Calculated properties

| Compound | Symmetry | Theory | V/N [Å³ per atom] |
|---|---|---|---|
| monoclinic GaTi2SbO8 | P2/c | r²SCANh | 10.4 |